InScK₂O₄ (P3̄m1), 1:1 superlattice / SevenNet-0 (machine-learned potential) / formation energy: -2.20 eV/atom
RuCoFeGe (P3m1), 3:3 superlattice / PBEsol / formation energy: -0.14 eV/atom
MgAlGaSe4 (P222), 1 + 1 superlattice / HSE06 / formation energy: -1.02 eV/atom
AgCuZrS3 (Cmcm) / PET-OMAD-S (machine-learned potential) / formation energy: -0.85 eV/atom
CuCNSe (P6₃mc) / WC (remark: doubtful: it includes the strain energy of another functional's geometry) / formation energy: 0.32 eV/atom
NiPtCo₂Fe₂ (P6/mmm), 2:2 superlattice / PBEsol / formation energy: 0.03 eV/atom
ZnAuPt₂Sr₂Ba₂ (P3m1), 4:4 superlattice / BLYP (remark: doubtful: it includes the strain energy of another functional's geometry) / formation energy: -0.74 eV/atom
HgIn₄SeS₂ (P2/m) / r²SCAN / formation energy: -0.41 eV/atom
Ag₂Tl₂SeS (P2₁/m), 2:2 superlattice / r²SCAN / formation energy: -0.30 eV/atom
Sr₆SeTeS₄ (C2) / HSE06 / formation energy: -2.21 eV/atom
RuTaSi (P6̄m2) / HSE06 (remark: doubtful: it includes the strain energy of another functional's geometry) / formation energy: -0.67 eV/atom
Ir₅Pd₅Ta₂ (P2/c), 2:2 superlattice / OFR2 (remark: doubtful: it includes the strain energy of another functional's geometry) / formation energy: -0.34 eV/atom